DFT results

Sr2BiNbO6 (C2/m, no. 12) by r2SCAN → crystallographic density D_x 6.423 g cm⁻³, mean NN distance 2.131 Å, lattice constant a 10.15 Å, b-axis length 5.919 Å, length of lattice vector c 5.982 Å, interaxial angle β in the conventional cell 124.4 °
2H-MoSSe (P63mc, no. 186) by rev-vdW-DF2 → stiffness matrix element C44 19.41 GPa, polycrystalline Poisson's ratio ν (Hill average) 0.198
ZrRuSi (P-62m, no. 189), shear strain of +2.4% between the [1-100] and [0001] directions by LDA → electronic DOS in a window of about ±0.2 eV centered on the Fermi energy 0.472 states/eV per atom
Sc4CdCu2Zn (R-3m), +1.5% biaxial strain in the (0001) plane by r²SCAN+D3(BJ)-ATM → electronic DOS in a window of about ±0.2 eV centered on the Fermi energy 0.716 states/eV per atom, strain energy E_s 4.785 meV per atom, mean in-plane stress σ_∥ (positive = tensile) 2.710 GPa
Ba2InP2 (Cmc21, no. 36), biaxially strained by +1.5% in the (001) plane, cell otherwise fixed by LDA (remark: doubtful) → electronic DOS in a window of about ±0.2 eV centered on the Fermi energy 0.312 states/eV per atom
Rh4NiCu (P3m1) by PET-OMat-S (machine-learned potential) → cell volume per atom 13 A^3/atom
Cu3AuAg2Zn8 (Pm, no. 6), at a pressure of 10 GPa by r²SCAN+rVV10 → calculated electronic band gap 0.0 eV
Nb2WMo4 (Fmm2, no. 42), at a pressure of 6 GPa by MS-PBEl → electronic DOS in a window of about ±0.2 eV centered on the Fermi energy 0.527 states/eV per atom
GeIBr2 (C2/m, no. 12), at a pressure of 3 GPa by MGGAC → directionally averaged hole effective mass (harmonic mean) 1.666 mₑ
Pt6Cu2Zn (Fmmm, no. 69) by HSE06 → cell volume per atom 14 A^3/atom
YFeB (P4/nmm) by PBEsol → electronic DOS in a window of about ±0.2 eV centered on the Fermi energy 1.025 states/eV per atom, spin polarization P close to the Fermi level -18.21 %, maximum local spin moment 0.752 μB, E_MAE (easy axis > 0) 0.033 meV per atom, uniaxial magnetocrystalline anisotropy constant K_u (positive for easy axis) 0.335 MJ/m³, orbital contribution to the magnetic moment of the most magnetic element 0.021 μB
BaSrCrSnO6 (F-43m), +3% biaxial strain in the (001) plane, other dimensions held by MS0 → magnetic moment per atom 0.2 μB per atom
Pb2Si6C7Ge (R3m, no. 160), in the unit cell of Sn2Si6C7Ge by PBEsol → electronic DOS in a window of about ±0.4 eV centered on the Fermi energy 0.105 states/eV per atom
Co2Rh3Al3 (P4/mmm, no. 123) by r2SCAN → cell volume per atom 13 A^3/atom
Pb2ScBiO6 (R-3, no. 148), uniaxially strained by +1.5% along [0001] by mBJ → calculated electronic band gap 2.1 eV
Mg2Zn5S5Se2 (Cm, no. 8) by PBEsol → calculated smallest valence-to-conduction band gap at the same k-point 1.899 eV
Zn3Se2S (Pm) by r2SCAN → formation energy from the elements -0.9 eV atom⁻¹
TlAu2Sb (P4/mmm) by HSE06 → electronic DOS in a window of about ±0.2 eV centered on the Fermi energy 0.363 states/eV per atom, avg. Fermi velocity v_F 11.00 10⁵ m/s
Ge2Al2S5 (P-3m1, no. 164), in the unit cell of Ge2Ga2S5 by LDA (VWN) → calculated electronic band gap 0.0 eV
SnGe3Te4 (Pmmm, no. 47) by PET-MAD-S 1.6 (machine-learned potential) → cell volume per atom 28 A^3/atom
Bi2VAsO8 (I-4, no. 82) by r2SCAN → directionally averaged hole effective mass (harmonic mean) 1.148 mₑ, median photon energy hν for optical transitions 6.508 eV
CrFe4Rh (F-43m, no. 216) by r2SCAN (remark: doubtful) → G_VRH 84.14 GPa, Hill Young's modulus E_H 218.6 GPa, stiffness matrix element C11 291.7 GPa, stiffness matrix element C12 126.2 GPa, stiffness matrix element C44 85.08 GPa, orbital contribution to the magnetic moment of the most magnetic element -0.036 μB
PtCoO2 (R-3m), -1% uniaxial strain along [1-100] by PBEsol → electronic DOS in a window of about ±0.2 eV centered on the Fermi energy 0.182 states/eV per atom, avg. Fermi velocity v_F 6.122 10⁵ m/s, strain energy E_s 0.886 meV per atom, tension-positive uniaxial stress -2.867 GPa
Y5Nb2O12 (C2/m, no. 12), under biaxial strain of -1% in the (001) plane by r2SCAN → maximum first-shell bond length around yttrium 2.462 Å, lattice strain Δd/d_0 of the (001) planes 0.832 %